Q: What does DFT (r2SCAN) give for CsIn$_{3}$F$_{10}$ [Pmma]?
A: The ⟨V$_{Bader}$⟩(Cs) is 33.6 Å^3, the ⟨V$_{Bader}$⟩(In) is 10.8 Å^3 and the ⟨V$_{Bader}$⟩(F) is 14.8 Å^3.

Q: What does DFT (r2SCAN) give for La$_{8}$MgCu$_{2}$ [C2/m]?
A: The ⟨V$_{Bader}$⟩(La) is 31.8 Å^3, the ⟨V$_{Bader}$⟩(Mg) is 32.2 Å^3 and the ⟨V$_{Bader}$⟩(Cu) is 29.4 Å^3.

Q: What does DFT (r2SCAN) give for Sc$_{5}$Mg$_{4}$Pd$_{2}$ [Pbam]?
A: The ⟨V$_{Bader}$⟩(Sc) is 15.7 Å^3, the ⟨V$_{Bader}$⟩(Mg) is 20.5 Å^3 and the ⟨V$_{Bader}$⟩(Pd) is 37.3 Å^3.

Task: estimate the DFT (r2SCAN) result for YAlO3 [Pnma].
Answer: ⟨V$_{Bader}$⟩(Y) 11.7 Å^3, ⟨V$_{Bader}$⟩(Al) 3.1 Å^3 and ⟨V$_{Bader}$⟩(O) 12.0 Å^3

Task: estimate the DFT (r2SCAN) result for Sc$_{7}$Ag$_{2}$Te$_{2}$ [Imm2].
Answer: ⟨V$_{Bader}$⟩(Sc) 14.9 Å^3, ⟨V$_{Bader}$⟩(Ag) 38.2 Å^3 and ⟨V$_{Bader}$⟩(Te) 38.1 Å^3

Q: What does DFT (r2SCAN) give for V4FePt5 [P4/mmm]?
A: The ⟨V$_{Bader}$⟩(V) is 9.7 Å^3, the ⟨V$_{Bader}$⟩(Fe) is 10.4 Å^3 and the ⟨V$_{Bader}$⟩(Pt) is 18.1 Å^3.

Q: What does DFT (r2SCAN) give for HfWAl$_{6}$ [P4/mmm]?
A: The ⟨V$_{Bader}$⟩(Hf) is 16.7 Å^3, the ⟨V$_{Bader}$⟩(W) is 32.5 Å^3 and the ⟨V$_{Bader}$⟩(Al) is 12.9 Å^3.

Q: What does r2SCAN+rVV10 give for C$_{13}$H$_{14}$AgClN$_{2}$O$_{4}$S$_{2}$ [P-1]?
A: The ⟨V$_{Bader}$⟩(Cl) is 5.5 Å^3.

Task: estimate the r2SCAN+rVV10 result for C$_{14}$H$_{20}$O$_{8}$ [C2].
Answer: ⟨V$_{Bader}$⟩(C) 7.0 Å^3, ⟨V$_{Bader}$⟩(H) 6.5 Å^3 and ⟨V$_{Bader}$⟩(O) 14.9 Å^3

Task: estimate the DFT (r2SCAN) result for Hf$_{2}$Ti$_{5}$In$_{5}$ [C2/m].
Answer: ⟨V$_{Bader}$⟩(Hf) 19.1 Å^3, ⟨V$_{Bader}$⟩(Ti) 14.7 Å^3 and ⟨V$_{Bader}$⟩(In) 25.0 Å^3

Task: estimate the DFT (r2SCAN) result for Y$_{4}$Cu$_{2}$AuSb$_{8}$ [I-42m].
Answer: ⟨V$_{Bader}$⟩(Y) 16.4 Å^3, ⟨V$_{Bader}$⟩(Cu) 15.6 Å^3, ⟨V$_{Bader}$⟩(Au) 22.7 Å^3 and ⟨V$_{Bader}$⟩(Sb) 31.0 Å^3

Q: What does DFT (r2SCAN) give for Y$_{2}$MgAu$_{4}$Si$_{3}$ [P-4m2]?
A: The ⟨V$_{Bader}$⟩(Y) is 15.9 Å^3, the ⟨V$_{Bader}$⟩(Mg) is 5.7 Å^3, the ⟨V$_{Bader}$⟩(Au) is 25.7 Å^3 and the ⟨V$_{Bader}$⟩(Si) is 16.6 Å^3.